First-principles data

cubic barium fluoride was studied in r2SCAN+D4, where its zone-center transverse-optic mode frequency ω$_{TO}$ equals 188 1/cm. In experiments on it, the zone-centre TO phonon is 184 cm⁻¹ (infrared absorption).